Tl2CdZnF6 (P4/mmm), at 2 GPa by r2SCAN meta-GGA → change in volume -2.484 %
ordered Sc0.75In0.25N (I4/mmm, tetragonal), under 3 GPa by r2SCAN meta-GGA → change in volume -1.411 %
ScInW2O8 (P-3m1, trigonal), under 8 GPa by r2SCAN meta-GGA → change in volume -13.19 %
K6O2S (P-31m, trigonal), under 1.5 GPa by HSE06 hybrid DFT → change in volume -7.272 %
K2BaTa2O7 (I4/mmm), at 16 GPa by HSE06 hybrid DFT → change in volume -10.45 %
8H-SiC (P63mc), at 5 GPa by r2SCAN meta-GGA → change in volume -2.090 %
ordered In0.5Ga0.5P (P3m1, trigonal), under 1 GPa by r2SCAN meta-GGA → change in volume -1.278 %
MgCd2WO6 (R3, rhombohedral), under 2.5 GPa by r2SCAN meta-GGA → change in volume -1.762 %
Zr3SSe5 (P3m1, trigonal), under 4 GPa by r2SCAN+D3(BJ) → change in volume -8.661 %
Al2Se2Te (I41md, tetragonal), under 8 GPa by r2SCAN meta-GGA → change in volume -18.07 %
ordered Ga0.2Al0.8N (R3m, rhombohedral), under 2 GPa by r2SCAN meta-GGA → change in volume -0.935 %
zirconium ditelluride (R-3m, rhombohedral), under 3 GPa by r2SCAN+D3(BJ) → change in volume -8.670 %